Computed values

1. monoclinic SrGeN2 (P2_1/c), (001) facet, 7.9 Å thin film: DFT-LDA ionization potential (IP) 3.55 eV
2. orthorhombic Ga2STe2 (Imm2), (100) facet, 8.2 Å thin film: HSEsol+SOC calculated min. direct gap 2.290 eV
3. monoclinic Ti4Ta2C5 (C2/m), (110) facet, 4.4 Å thin film: r²SCAN density of states N(E) averaged over approximately E_F ± 0.2 eV 0.569 states/eV per atom
4. tetragonal MgLaZn2In (I-4m2), (100) facet, 8.8 Å thin film: GGA-PBEsol specific surface energy 1.12 J m-2